Simulation summary

## As3 Ga4 N1 [No. 156]
GGA-PBEsol results
average DOS within approximately ±0.2 eV of the Fermi level: 0.084 states/eV per atom

## Co1 Pd1 Si2 [No. 4], (001) in-plane biaxial strain of +1%
GGA-PBEsol results
average DOS within approximately ±0.2 eV of the Fermi level: 0.422 states/eV per atom
E_strained − E_unstrained: 1.744 meV/atom
mean biaxial stress (tension positive): 2.273 GPa

## Mo1 N2 Zr1 [No. 187], at 7.5 GPa
r²SCAN results
average DOS within approximately ±0.2 eV of the Fermi level: 0.369 states/eV per atom

## S1 Se1 Ti1 [No. 186]
PBE+D3(BJ) results
remark: doubtful
average DOS within approximately ±0.2 eV of the Fermi level: 0.267 states/eV per atom

## Mg2 Mn2 N1 [No. 123], uniaxial [100] strain of +0.5%
GGA-PBE results
remark: not the ground state
average DOS within approximately ±0.2 eV of the Fermi level: 0.607 states/eV per atom
spin polarization P close to the Fermi level: -20.33 %
maximum atom-resolved spin moment: 3.607 Bohr magnetons

## C2 Hf1 Nb1 [No. 123], (100) in-plane biaxial strain of +0.8%
GGA-PBE results
average DOS within approximately ±0.2 eV of the Fermi level: 0.309 states/eV per atom
⟨v_F⟩: 6.913 10⁵ m/s
E_strained − E_unstrained: 2.719 meV/atom
mean biaxial stress (tension positive): 4.628 GPa

## Co1 S2 Se2 V1 [No. 187]
r2SCAN+rVV10 results
average DOS within approximately ±0.2 eV of the Fermi level: 0.379 states/eV per atom
spin polarization P close to the Fermi level: -26.23 %
maximum atom-resolved spin moment: 0.952 Bohr magnetons

## copper [No. 225]
SCAN results
average DOS within approximately ±0.2 eV of the Fermi level: 0.285 states/eV per atom
⟨v_F⟩: 11.44 10⁵ m/s

## WNbSe3Te [P3m1]
GGA-PBEsol results
average DOS within approximately ±0.2 eV of the Fermi level: 0.503 states/eV per atom

## C1 Ge1 Si1 Sn1 [No. 156]
r²SCAN results
average DOS within approximately ±0.2 eV of the Fermi level: 0.046 states/eV per atom

## zinc nitride fluoride [No. 115], at 5 GPa
GGA-PBE results
average DOS within approximately ±0.2 eV of the Fermi level: 0.099 states/eV per atom

## Pb2SnNbO6 [P4/mmm]
GGA-PBE results
average DOS within approximately ±0.2 eV of the Fermi level: 0.374 states/eV per atom

## lutetium nickel borocarbide [No. 139], uniaxial [110] strain of +0.75%
GGA-PBEsol results
average DOS within approximately ±0.2 eV of the Fermi level: 0.485 states/eV per atom
E_strained − E_unstrained: 0.555 meV/atom
axial stress under uniaxial loading (tensile positive): 2.275 GPa

## Co3 Cu2 Ni3 [No. 115]
GGA-PBEsol results
average DOS within approximately ±0.2 eV of the Fermi level: 1.335 states/eV per atom
spin polarization P close to the Fermi level: -73.75 %
maximum atom-resolved spin moment: 1.672 Bohr magnetons

## K2ZrWSe6 [P4/mmm]
r²SCAN results
average DOS within approximately ±0.2 eV of the Fermi level: 0.420 states/eV per atom

## Se2 Sn1 Te1 Zn2 [No. 156]
LDA results
remark: doubtful: it relaxed to a cell whose proportions differ from the given one's by over 8%
average DOS within approximately ±0.2 eV of the Fermi level: 0.171 states/eV per atom